Simulation summary

[r2SCAN+rVV10] amorphous Ta₂O₅ surface at a coverage of 4.7 OH per nm², Ti atom (in C6H15O3Ti; bonded to 3 O, and to 3 O of the surface) of the adsorbed product of the step O-Ti(OiPr)3* + H2O → O-Ti(OH)(OiPr)2* + iPrOH (earlier: Ti(OiPr)4 binds at O-H and loses OiPr as iPrOH), coverage 0.79 × 10¹⁴ cm⁻² (remark: one small patch, and a learned potential made the glass; the surface is metastable, as it has a lower form; the product may have lower forms): min. Ti-O bond distance = 1.82 angstrom, longest Ti-O bond distance = 1.83 angstrom, shortest Ti–O bond length to the surface = 2.10 angstrom, longest Ti–O bond length to the surface = 2.27 angstrom, Δz above the uppermost heavy atom of the adsorbate-free surface = -0.5 angstrom
[PBEsol] (101̄0) surface of GaN with one NH₂ group bonded to each outermost gallium and one hydrogen atom to each outermost nitrogen, band of the antisymmetric N-H stretch of hydrogen-bonded NH2 bonded to Ga (one mode per cell) at the reacting site after the step N-H* + SiMe3(NMe2) → N-SiMe3* + HNMe2, slab model with a cell area of 1.0 nm² (remark: not checked against measurements; another conformer than in r2SCAN+rVV10; the product may have lower forms; rough, from few k-points): IR band intensity per simulation cell (sum over both field directions parallel to the surface) = 110 km/mol
[optB88-vdW//rev-vdW-DF2] reaction 8/3 Ni2Al3(s) + NiCp(NO)(g) → 1/3 Al2O3(s) + 19/3 NiAl(s) + AlN(s) + 15/4 C(s) + 5/4 CH4(g) (remark: this method missed its lab check, putting depositions too far uphill): reaction energy without zero-point or thermal corrections = -10.93 eV, ΔG_rxn (200 °C, each gas at 1 bar) = -10.79 eV, ΔG_rxn (300 °C, each gas at 1 bar) = -10.75 eV, ΔG_rxn (400 °C, each gas at 1 bar) = -10.71 eV
[B3LYP-D4/C-PCM] intermediate 1 for oxidative attack of H₂SO₅ on the Ge-Si bond of GeH(OH)₂-SiH₃ (SiGe model cluster) in aqueous solution, 3 further explicit waters, etchant at 1 mol/L, its parts already together, multistep oxidation; at this point: with the bond whole: Ge(central)–Si(leaving) bond length = 2.479 angstrom
[PBEsol on HSE06 geometries] hafnon (HfSiO₄), complex of a La substitutional on Hf and H in an interstitial position, charge +1, spin 1/2, about C1 symmetry, nucleus: O with 1 Si at 1.66 Å and 2 Hf at 2.19 to 2.30 Å, 2.24 Å from the atom with the most spin (remark: the defect's images may have set the spin's place): ¹⁷O isotropic hyperfine coupling constant = -35.1 MHz, anisotropic ¹⁷O hyperfine coupling constant b (A∥ = a + 2b) = -51.1 MHz, Voronoi atomic spin population ρ = 0.320 electrons
[HSE06 on r2SCAN geometries] amorphous In-Zn oxide (In:Zn = 1:2), Zn atom (bonded to 4 O; 3.73 Å from the defect) at interstitial H (charge +1; as a hydroxyl; nearest metals Zn at 2.3 Å, Zn at 2.5 Å, Zn at 2.5 Å, In at 2.6 Å and Zn at 2.7 Å) (remark: such values missed their lab check; a learned potential made the glass): electric quadrupole interaction constant C_Q(⁶⁷Zn) = 15.0 MHz
[r2SCAN] InAlP₂ in space group P-4m2 doped to 1.4×10²¹ cm⁻³ with O on the P sublattice (6.25% of sites), ordered alloy, neutral dopants in a periodic supercell, undoped r2SCAN lattice parameters, without SOC (remark: not checked against measurements): O-projected weight of the conduction-band edge = 0.6 %, Ec(minority spin) − Ec(majority spin) = 0.031 eV
[r2SCAN] 4H-SiC, complex of a B substitutional on Si and an O substitutional on C, 4H polytype, charge 0, Cs symmetry, atom: the defect's O, with 3 Si as neighbours: highest local vibrational mode (LVM) frequency with only this atom allowed to move = 500 1/cm, single-atom vibrational frequency along the axis of intermediate stiffness with all other atoms frozen = 488 1/cm, ν̃_E (softest axis, all other atoms fixed) = 389 1/cm
[RPBE ΔSCF on r2SCAN+rVV10 geometries] clean TiN(100), Cl atom (in C2H6ClSi; bonded to Si, and to Ti of the surface) of reacted SiMe2Cl2 (split into C2H6ClSi (on Ti) and Cl (on Ti)), coverage 0.86 × 10¹⁴ cm⁻² (remark: not checked against measurements; other products may be lower): core-level Cl 2p3/2 binding-energy shift (relative to Cl bonded to Si in gaseous SiMe2Cl2, after adding the adsorbate-free surface's work function) = -3.60 eV
[rev-vdW-DF2//r2SCAN+rVV10] Br-covered ZrN(100) at a coverage of 4.8 Br atoms/nm², starting from the clean surface, reaction HBr(g) → Br(surface) + 1/2 H2(g), in-plane supercell area: 0.84 nm2 (remark: not checked against measurements): integral reaction energy at this coverage, averaged from zero coverage = -2.16 eV
[HSE06] alpha-quartz SiO2 [P3221], interstitial K, charge 0, spin 1/2, about C1 symmetry, nucleus: K with 7 O at 2.40 to 2.76 Å, part of the defect, 2.93 Å from the atom with the most spin (remark: this charge is never the stable one; the isotropic part lacks core polarization): ³⁹K isotropic hyperfine coupling constant A_iso = 2.60 MHz, b for ³⁹K (A∥ = a + 2b) = 0.11 MHz
[r2SCAN+rVV10//rev-vdW-DF2] reaction Ni(CH2CHCH2)2* → Ni(CH2CHCH2)* + CH2CHCH2* on Ni-terminated δ-Ni2Si(100) (axes b < a < c) precovered with 5.7 Cl per nm², periodic surface cell of 1.05 square nanometres (remark: the same calculation in rev-vdW-DF2 missed its lab check on clean surfaces' barriers; the saddle has no imaginary mode on a rigid slab; close to its periodic image, so may depend on the cell's size): barrier height from the adsorbed reactant to the transition state = 0.50 eV, transition-state level on the energy profile, with the gas-phase reactant as zero = -1.52 eV